Task: estimate the GGA-PBEsol result for Al substituting for Sc at the Σ3 (112)[1-10] symmetric tilt grain boundary in L12 Al3Sc (0.61 solute atoms per nm²) (remark: not checked against measurements).
Answer: segregation energy from the same sort of site in bulk Al3Sc (negative if bound) at the most stable site -1.68 eV